Zn3Sn2SiP6 (C2, No. 5), on the lattice of Zn3SiGe2P6 | PBEsol (remark: without LO-TO splitting) | highest-frequency Γ mode without LO–TO splitting 529 1/cm
ordered W0.25Mo0.75Te2 (Imm2, No. 44), -1.5% biaxial strain in the (010) plane | SOGGA | computed E_g 0.74 eV